Computed values

RuV₂Ti (space group No. 71) by optB88-vdW => volume per atom 14.0 Å³/atom
Sr2ScTaO6 (space group P4/mmm) by DFT (r2SCAN) => E_f -3.49 eV per atom
YLiBr₄ (space group No. 12) by rVV10 => Voigt–Reuss–Hill shear modulus 9.12 GPa, Hill Young's modulus EH 23.42 GPa, isotropic Poisson ratio (VRH) 0.283
CaGeTe₂ (space group No. 166) by PET-OMat-S (machine-learned potential) => E_f -0.81 eV per atom
PbSnGe₃Si₃ (space group No. 6) by DFT (PBEsol) => min. optical phonon freq. at Γ (imag. as negative) 37.37 cm-1
In₃Co₂Ti₃ (space group No. 189) by MACE-MPA-0 (machine-learned potential) => C44 52.66 GPa, isotropic Poisson ratio (VRH) 0.311, speed of sound (longitudinal, polycrystalline) 5.040 km s⁻¹, vt (polycrystal) 2.640 km s⁻¹, elastic Debye temperature θD 344.5 K
Sn₅PbSe₆ (space group No. 12) by DFT (r2SCAN) (remark: without LO-TO splitting) => highest optical phonon frequency at Γ 144 cm-1
ZnMg₂O₃ (space group No. 139), -1.2% uniaxial strain along [110] by evGW0@PBEsol (remark: doubtful: differences from other cells or methods may come from unequal k-meshes, smearings or other settings) => calculated band gap Eg 4.90 eV
Cu₃CsSe₂ (space group No. 164) by vdW-DF3-opt2 => hole conductivity effective mass (directional harmonic mean) 0.567 mₑ
Zn2TiGeO6 (space group R3) by hybrid DFT (HSE06) => min. optical phonon freq. at Γ (imag. as negative) 110.7 cm-1
RhLiRbCsBr₆ (space group No. 156), -1.5% biaxial strain in the (11-20) plane by DFT (r2SCAN) => calculated band gap Eg 1.74 eV
GaInTiY (space group No. 216), on the lattice of YScInGa by hybrid DFT (HSE06) => magnetic moment per atom 0.48 μB/atom